DFT results

HSE predicts that threefold-coordinated Si atom bonded to two Si and one O, close to the SiO2/Si(001) interface (1.2 Å into the Si from interface 1, total charge 0, reaction: Si• + HF → Si-F + H) (remark: one path at one site in one model; not checked against measurements) has a reaction energy from isolated reactants to isolated products of -0.25 eV.

HSE predicts that a Ge dangling bond bonded to two Si atoms and one Ge atom near the interface between SiO2 and fully relaxed Si0.5Ge0.5(001) (0.9 Å into the Si0.5Ge0.5 from interface 1, total charge 0, reaction: Ge• + HCl → Ge-Cl + H) (remark: one path at one site in one model; an end point may not be fully relaxed; not checked against measurements) has a reaction energy from isolated reactants to isolated products of 1.21 eV.

HSE gives a near-interface N dangling bond back-bonded to three Ga atoms in Al2O3/GaN(0001) (1.1 Å into the GaN from interface 2, the N face, (000-1), of GaN against Al2O3, total charge 0, reaction: N• + H2 → N-H + H) (remark: one path at one site in one model; the dangling bond's spin starts on another atom; not checked against measurements) a reaction energy from isolated reactants to isolated products of -0.29 eV.

r²SCAN+rVV10 predicts that a Si DB with three C nearest neighbours near the interface of SiO2/4H-SiC, polar faces (0.8 Å into the 4H-SiC from interface 1, the Si face, (0001), of 4H-SiC against SiO2, total charge 0, reaction: Si• + H2 → Si-H + H) (remark: one path at one site in one model; the same calculation in HSE06 missed its lab check) has a reaction energy from isolated reactants to isolated products of 1.00 eV.